r2SCAN meta-GGA run on BaO₆SeW [No. 14] finished: formation enthalpy = -2.2 eV atom⁻¹
r2SCAN+U run on delafossite AgFeO2 [R-3m] finished: shear modulus G = 40.7 GPa, tensile modulus = 112 GPa, lateral contraction ratio ν = 0.37, density ρ = 6.51 g/cm3, bulk modulus of elasticity = 143 GPa, A^U = 7.2 [expt.: density = 6.39 g/cm³ (delafossite, single crystal, Berman balance in toluene)]
r2SCAN meta-GGA run on As₂CoNb₆ [No. 189] finished: color coordinate L* = 79, CIELAB a* = 1, colour coordinate b* = 3, chroma (C*ab) = 3
r2SCAN meta-GGA run on Mn₉NbZr₂ [No. 166] finished: magnetization M = 0.0 Bohr magnetons per atom
r2SCAN+rVV10 run on As₂BiSeY₄ [No. 10] finished: density of states at the Fermi level = 0.24 per eV per atom
r2SCAN shifted to the HSE06 gap run on Cs₂F₆Po [No. 164] finished: n(E ⊥ c) at 589 nm = 1.63, refractive index along the c axis at 589 nm = 1.61
r2SCAN meta-GGA run on AlCaGa₂Pd₄ [No. 166] finished: interband part of Im ε(ω) at a photon energy of 0.5 eV = 75, interband part of Im ε(ω) at a photon energy of 0.75 eV = 29, interband part of Im ε(ω) at a photon energy of 1 eV = 16, interband part of Im ε(ω) at a photon energy of 1.25 eV = 13, interband part of Im ε(ω) at a photon energy of 1.5 eV = 10, interband part of Im ε(ω) at a photon energy of 2 eV = 9.8
r2SCAN meta-GGA run on As₂BaPd₄Sb [No. 123] finished: N(EF) with SOC = 0.47 per eV per atom
r2SCAN+U run on O₁₂Sr₃Ti₅ [No. 15] finished: theoretical minimum direct band gap = 1.52 eV
r2SCAN+rVV10 run on CsRb2AlSb2 [Ibam] finished: volume per atom = 42 Å³/atom
r2SCAN+U+rVV10 run on Cl₈CrIn₃Tl₃ [No. 12] finished: mean Bader atomic volume of thallium = 32.2 Å3, mean Bader atomic volume of indium = 31.2 Å3, mean Bader atomic volume of chromium = 12.1 Å3, mean Bader atomic volume of chlorine = 31.2 Å3
r2SCAN meta-GGA run on MoRu₃ [No. 194] finished: Mo 4d projected DOS at the Fermi level (states/eV per Mo atom) = 0.62, Ru 4d projected DOS at the Fermi level (states/eV per Ru atom) = 0.97
r2SCAN meta-GGA run on Cu₃Ga₂Ni [No. 12] finished: mean Bader atomic volume of nickel = 12.5 Å3, mean Bader atomic volume of copper = 11.9 Å3, mean Bader atomic volume of gallium = 12.8 Å3
r2SCAN+rVV10 run on K2BeGeSe4 [I-4] finished: energy above the ground-state hull = 26 meV atom⁻¹, E_coh = 3.54 eV atom⁻¹, density ρ = 3.79 g/cm3
r2SCAN meta-GGA run on Fe₂Pt₈Zn [No. 12] finished: Fe magnetic moment = 3.44 μ_B
r2SCAN meta-GGA run on NiRh [No. 5] finished: μ_0M_s = 0.76 T, degree of spin polarisation at the Fermi energy = -16 %
r2SCAN meta-GGA run on Ga₇Sn₆ [No. 166] finished: density of states at the Fermi level = 0.39 per eV per atom
r2SCAN meta-GGA run on YHfGe4 [Amm2] finished: K0 = 97 GPa
r2SCAN meta-GGA run on BaCuMg₂S₄ [No. 63] finished: optical absorption per unit volume of a small spherical particle in water between 400 and 700 nm = 3.7 μm²/μm³, optical absorption per unit volume of a small spherical particle in water between 700 and 1350 nm = 13 μm²/μm³
r2SCAN+U+rVV10 run on vacancy-ordered double perovskite Br₆MoRb₂ finished: m*_DOS (electrons) = 0.95 mₑ, 300 K effective density of conduction-band states NC = 2.3e+19 cm⁻³, gap to the next-higher conduction band in the same spin channel = 2.66 eV, energy offset to the CBM of the other spin channel = 1.40 eV, valence-band hole effective mass = 2.4 mₑ, density of states effective mass of holes = 3.1 mₑ
r2SCAN meta-GGA run on IrSn₃Y₄ [No. 25] finished: color coordinate L* = 71, CIELAB a* = 3, colour coordinate b* = 0.00, chroma (C*ab) = 3
r2SCAN meta-GGA run on AgSbV [No. 129] (remark: With all its spins parallel, the crystal lies 62 meV per spin above this order in r2SCAN, which is far less than in the model. So its spins don't follow the model, and none of these values can be relied on) finished: mean atomic spin moment of vanadium including its induced spin density = 1.55 μ_B
r2SCAN+rVV10 run on I₄ORbTa [No. 5] finished: theoretical minimum direct band gap = 1.22 eV, theoretical Eg (with SOC) = 1.11 eV
r2SCAN meta-GGA run on FeHfPd₆ [No. 123] finished: magnetization M = 0.6 Bohr magnetons per atom
r2SCAN meta-GGA run on AsLa₂Rh₃ [No. 166] finished: principal EFG component Vzz at the La site = 8.43 ×10²¹ V/m², asymmetry parameter η of the La EFG tensor = 0.00, modulus of the lanthanum nuclear quadrupole coupling e²Qq/h = 42.0 MHz, position of the highest-frequency peak in the lanthanum NQR spectrum = 8.99 MHz, principal EFG component Vzz at the Rh site = 6.08 ×10²¹ V/m², asymmetry parameter η of the Rh EFG tensor = 0.23
r2SCAN meta-GGA run on MgHf5Zn6 [Immm] finished: resistivity–mean free path product along the worst axis = 36.0 ×10⁻¹⁶ Ω m²
r2SCAN meta-GGA run on NaO₆RuSr₃ [No. 167] finished: AFM ordering temperature (TN) = 62 K, mean-field critical temperature = 82 K, Weiss constant θ = -85 K, spin-wave bandwidth = 14 meV, max. magnon speed = 8.5 km s⁻¹, min. magnon speed = 6.6 km s⁻¹
r2SCAN meta-GGA run on AuCaYZn [No. 99] finished: principal EFG component Vzz at the Zn site = 1.65 ×10²¹ V/m², asymmetry parameter η of the Zn EFG tensor = 0.00, modulus of the zinc nuclear quadrupole coupling e²Qq/h = 4.87 MHz, position of the highest-frequency peak in the zinc NQR spectrum = 1.46 MHz
r2SCAN meta-GGA run on Ru₃Si₇Y [No. 167] finished: density of states at the Fermi level = 0.47 per eV per atom
r2SCAN meta-GGA run on Ni2SnGe [Pbcm] finished: unscreened free-carrier plasma energy ħω_p = 5.73 eV, lowest of the three principal unscreened plasma energies = 4.98 eV, lowest volume plasmon energy Ep = 16.85 eV, Q_LSP (−ε′/ε″) at 633 nm = 0.07, solar absorptance αs (opaque) = 37 %, visible transmittance T_vis at a film thickness of 10 nm = 26 %
r2SCAN meta-GGA run on Ca₂CuRh₂ [No. 71] finished: C44 = 23.7 GPa, C55 = 24.7 GPa, C66 = 44.7 GPa
r2SCAN+rVV10 run on K₃PrTe₆Y₂ [No. 12] finished: formation enthalpy = -1.7 eV atom⁻¹